DFT results

When H adsorbed on clean Cu(111), coverage 6.1 nm⁻² (0.66 nm² surface cell) is calculated with r2SCAN+rVV10, the total number of ruptured back bonds in the cell is 0.0.
We ran HSE06 on r2SCAN geometries on an In atom (bonded to 5 O; to 6 O without the defect; 2.62 Å from the defect) at an O vacancy (charge +2; the missing O was bonded to 1 In, 1 Ga and 1 Zn; nearest metals In at 2.6 Å, Zn at 2.7 Å, Zn at 2.8 Å, Ga at 2.9 Å and In at 3.1 Å) in amorphous InGaZnO4 (cooled at 270 K/ps) (remark: such values missed their lab check, which had only other elements; a learned potential made the glass; includes a lasting rearrangement of the glass) and found that its ¹¹⁵In quadrupolar coupling constant C_Q is 321 MHz.
When an O atom (neighbours Zn at 1.90 Å (which has 4 O), Zn at 1.91 Å (4 O), Zn at 1.92 Å (4 O); 3.19 Å from the defect) at an O vacancy holding one H (charge +1; as H on metal; the missing O was bonded to 1 Ga and 2 Zn; nearest metals Ga at 1.7 Å, Zn at 1.9 Å, Zn at 2.9 Å, Ga at 3.4 Å and Zn at 3.4 Å) in amorphous multicomponent oxide with In, Ga and Zn cations in a mole ratio of 1:1:4 is calculated with LAK ΔSCF on r2SCAN geometries (remark: not checked against measurements; a learned potential made the glass; without the cell's charged background, about 0.2 eV higher per unit of positive charge), the XPS chemical shift ΔE$_b$ of the O 1s level relative to its mean in the defect-free film is -0.81 eV.
We ran PW6B95-D3(BJ)//ωB97X-D3(BJ) on the pre-reactive complex in the gas-phase reaction of CH$_3$C(O)OH with Si(O)(OSiH$_3$)$_3$ to give CH$_2$C(O)OH and Si(OH)(OSiH$_3$)$_3$ (doublet; second reactant: a molecular model of a non-bridging oxygen, which is an Si-O radical; surface modeled: silica) (remark: not checked against measurements) and found that its enthalpy at 298 K with respect to the infinitely separated reactants is -58.5 kJ mol⁻¹.
We ran transition-state theory on HSE06-D3(BJ)//r2SCAN+rVV10 on the reaction O-H* + Hf(NEtMe)4 → O-Hf(NEtMe)3* + HNEtMe (Hf(NEtMe)4 = tetrakis(ethylmethylamido)hafnium) at a full inhibitor layer of butylphosphonic acid (bound by BuPO3H2 + OH* → PC4H10O3* + H2O; 3.4 per nm²) on amorphous SiO2 with 4.1 OH per nm² (1.45 nm² cell, gas at 10 Pa) (remark: not checked against measurements; from a constrained structure, not a true saddle; one patch of a glass that a learned potential made; the slab has a lower form; with estimated vibrations) and found that its log10[k(250 °C)/s⁻¹] for the adsorbed precursor state reacting is -47.7.
We ran DFT-HSE06 on interstitial H next to interstitial H in HfO2 (Pca21) (in its lowest form at each charge) (remark: not checked against measurements) and found that its transition level (2−/0) above E$_v$ is 4.09 eV, its shift per unit pressure of the (0/-2) defect level measured from the valence band edge, E$_T$ − E$_V$ is 4 meV/GPa and its pressure coefficient of the (0/-2) transition level relative to the conduction band, as depth below the CBM is 5 meV/GPa.
When Al interstitial migration in MgO (path: the lowest for long-range travel, charge +3) is calculated with DFT-PBEsol (remark: not checked against measurements), the lowest eigenvalue of the saddle-point elastic dipole tensor relative to the orientation-averaged ground state (positive for lattice expansion) is -1.7 eV, the intermediate principal component of the activation elastic dipole, saddle point minus orientation-averaged ground state (positive if it expands the crystal) is 1.0 eV and the maximum eigenvalue of the elastic dipole difference P$_{saddle}$ − ⟨P$_{gs}$⟩, with ⟨ ⟩ the average over orientations (positive = expansive) is 1.0 eV.
We ran DFT-r2SCAN on H$_{i}$–V$_{Ga}$ in GaP (charge 0, C3v symmetry, local vibrational mode: the 2nd highest of 2, a bend or wag of H across its bond to P, 2-fold degenerate) (remark: less sure, as it changed much in a smaller cell) and found that its kinetic energy distribution (KED) fraction for the H atom in the defect is 0.92 and its mode KE fraction on one P (1.41 Å from defect H) is 0.06.
When Mo(NtBu)2(NMe2)2 adsorbed on Ru(0001), with a quarter layer of O in hcp hollows (2×2) (0.57 intact molecules per nm²) is calculated with vdW-DF2, the shortest bond from adsorbate Mo to surface O is 2.37 Å.
When H$_2$O$_2$/monolayer MoS$_2$, freestanding (0.72 intact molecules per nm²) is calculated with r2SCAN+rVV10, the shortest hydrogen bond donated by the adsorbate's O-H group, H···S distance is 2.57 Å, the largest O-H bond length change, adsorbed minus free molecule is 0.004 Å and the largest Δr(O–O) upon adsorption is -0.002 Å.
We ran r2SCAN+rVV10 on wurtzite Al$_{0.75}$Sc$_{0.25}$N with 33.3% Ga on the cation sublattice (σ = 0, Al$_{20}$Ga$_{16}$Sc$_{12}$N$_{48}$ SQS (one configuration), homogeneous P reversal, wurtzite → h-BN-like → inverted wurtzite) (remark: not checked against measurements) and found that its ferroelectric switching barrier is 202.9 meV per formula unit and its E$_{reversed}$ − E$_{initial}$ (dopants fixed in place) is 3.6 meV per formula unit.
When Ni(CH$_3$N(CH$_3$)CH$_2$C(CH$_3$)O)* → Ni* + CH$_3$N(CH$_3$)CH$_2$C(CH$_3$)O* on the Si-terminated NiSi$_2$(111) surface is calculated with harmonic transition-state theory on r2SCAN+rVV10//rev-vdW-DF2 (remark: the same calculation in rev-vdW-DF2 missed its lab check on barriers; the surface itself rearranges; an earlier saddle may be higher), the log10 of the forward rate constant in s⁻¹ at 200 °C is 6.1, the log10 of the forward rate constant in s⁻¹ at 300 °C is 7.4, the log10 of the forward rate constant in s⁻¹ at 400 °C is 8.2 and the log10(k$_{rev}$/s⁻¹) at 300 °C, per site at unit coverages is 7.9.
We ran scalar-relativistic ωB97M-V on an isolated pair of neutral Li atoms (lowest electronic state found, classical scattering by the repulsive part of the potential, by centre-of-mass energy) (remark: not checked against measurements) and found that its σ$_{MT}$(E = 100 eV) is 0.602 Å², its σ$_{MT}$(E = 300 eV) is 0.211 Å² and its σ$_{MT}$(E = 1000 eV) is 0.0489 Å².
We ran HISS on interstitial H in amorphous In-Ga-Zn-O with an In:Ga:Zn atomic ratio of 10:1:1 (177-atom supercell, sample 7, E$_F$ at the CBM, referenced to ½H$_2$) (remark: a learned potential made the glass; not checked against measurements) and found that its ΔE$_f$ of the most stable configuration among the sites, q = +1 is -1.05 eV and its minimum formation energy across sites in the -1 charge state, excluding non-hydride configurations at -1 is -0.12 eV.
We ran r2SCAN+rVV10 on one Ca atom on free-standing monolayer h-BN with a six-atom hole (one ring) whose 6 rim atoms each carry one H (remark: this method missed its lab check) and found that its adsorption energy at the most stable site, relative to the isolated atom (positive = bound) is 0.26 eV, its transition-state energy for penetration relative to the free atom is 1.17 eV, its energy at the most stable site relative to bulk Ca is 1.98 eV, its E$_{TS}$ for penetration vs. bulk Ca is 3.41 eV, its energy at the most stable site relative to an adatom on the pristine sheet is -0.06 eV and its ΔE$_{TS}$ for passing through the sheet (ref. adatom on pristine sheet) is 1.36 eV.
We ran rev-vdW-DF2//r2SCAN+rVV10 on the removal of one surface atom as Al(g) on O adsorbed on clean Al(110), coverage 8.9 nm⁻² (0.90 nm² surface cell) (remark: not checked against measurements; a rebuilt layer, which a real surface needn't reach; an upper bound) and found that its E$_{rem}$, lowest value among the sites found, any ligands sourced from the surface is 3.35 eV.
We ran transition-state theory on rev-vdW-DF2//r2SCAN+rVV10 (no better than guessing on published processes) on the initial uptake of MoCl5 after the inhibitor pyridine (100 Pa; a full layer wherever it stays) on Mo(110) (bare) versus SiOCH, represented by methylated amorphous SiO$_2$ with 2.8 Si–CH$_3$ and 1.4 OH per nm² (precursor partial pressure 10 Pa) (remark: this method missed its lab check on sticking probabilities; first steps on ideal surfaces, not a film's selectivity; one patch of a glass that a learned potential made; the slab may have a lower form; this approach missed its lab check on selectivity; uptake on Mo(110) may be too high) and found that its orders of magnitude by which uptake on Mo(110) is faster than on SiOCH at 250 °C is 4.2.
When W$_{Al}$ in monoclinic YAl$_3$N$_4$ (Cm, No. 8) (ordered alloy, Wyckoff position 2a, coordinated by 4 N at an average distance of 1.96 Å) is calculated with DD-RSH-CAM (remark: spin-orbit coupling matters here, and is left out; less sure for a partly filled d or f shell), the triple donor level (2+/3+) above E$_v$ is 2.31 eV and the triple donor level (2+/3+) below E$_c$ is 1.96 eV.
When one Cl2 molecule in hybrid organosilica glass (SiCOH) with CH$_2$ substituted for one in four bridging oxygens (simulation cell Si$_{32}$C$_{16}$O$_{48}$H$_{32}$) (lowest-energy solute site in one amorphous cell, centred 2.44 Å from the nearest atom of the solute-free host, minimum solute–host separation r(Cl–H) = 2.62 Å) is calculated with r2SCAN on r2SCAN+rVV10 geometries (remark: not checked against measurements; the glass is a bond-switching model; for the intact gas, which may also react with the glass), the E$_{sol}$ (vs. free gas, < 0 if bound) is -0.11 eV.
We ran harmonic transition-state theory on r2SCAN+rVV10//rev-vdW-DF2 on the reaction Rh(cyclo[CH2CHCHCHCHCH])* → Rh* + cyclo[CH2CHCHCHCHCH]* on Rh(111) (remark: the same calculation in rev-vdW-DF2 missed its lab check on barriers; DFT didn't follow the whole path; the slab's lower magnetic state isn't used) and found that its log10 of the forward rate constant in s⁻¹ at 200 °C is 3.5, its log10 of the forward rate constant in s⁻¹ at 300 °C is 5.1, its log10 of the forward rate constant in s⁻¹ at 400 °C is 6.2 and its log10(k$_{rev}$/s⁻¹) at 300 °C, per site at unit coverages is 4.7.
When the gas-phase dissociation Sb(vinyl)⁻ → Sb + C2H3⁻ is calculated with ωB97M-V//ωB97X-D3(BJ) (remark: not checked against measurements), the dissociation energy at 0 K is 2.98 eV.
When V$_{As}$ in AlAs (charge +1, atom: Al with 3 As at 2.46 Å, 2.4 Å from the defect) is calculated with r2SCAN ΔSCF (remark: such values missed their lab check, which had only other elements), the E$_B$(Al 2p) − E$_B$(Al 2p, perfect crystal) is 0.42 eV, the Al 2p initial-state CLS vs. defect-free bulk is 0.79 eV and the core-hole screening component of the aluminum 2p XPS chemical shift vs. the defect-free crystal is -0.37 eV.
When the reaction Ru(tmm)(CO)3 → Ru(tmm)(CO)2* + CO (Ru(tmm)(CO)3 = tricarbonyl(trimethylenemethane)ruthenium) at a full inhibitor layer of acetic acid (bound by AcOH + NH2* → C2H3O2* + NH3; 4.3 per nm²) on amorphous Si$_3$N$_4$, surface groups: 4.3 NH$_2$/nm² + 4.3 NH/nm² (1.16 nm² surface unit cell, gas-phase pressure of 10 Pa) is calculated with transition-state theory on r2SCAN+rVV10 (remark: not checked against measurements; a spectator ligand has slipped on or left its metal; from a constrained structure, not a true saddle; its edge-sharing tetrahedra may be unusually reactive; one patch of a glass that a learned potential made; the constraint may raise the top; the slab has a lower form; the true top may be higher; with estimated vibrations), the common logarithm of the net per-site reaction rate in s⁻¹ at 150 °C, competition from other reactions ignored is -21.1, the common logarithm of the net per-site reaction rate in s⁻¹ at 250 °C, competition from other reactions ignored is -17.1 and the common logarithm of the net per-site reaction rate in s⁻¹ at 350 °C, competition from other reactions ignored is -14.4.
We ran ωB97X-D3(BJ) on gaseous FeCpCl(CO)2⁺ (doublet, cation of: dicarbonylchloro(cyclopentadienyl)iron) and found that its minimum center–ligand bond length r(Fe–C) is 1.894 Å, its longest Fe(center)–C(ligand) distance is 2.116 Å, its d(Fe–Cl) is 2.141 Å, its carbon–iron–carbon angle is 90 deg, its C–Fe–Cl valence angle is 91 deg and its θ$_{min}$(C–Fe–Cp) is 124 deg.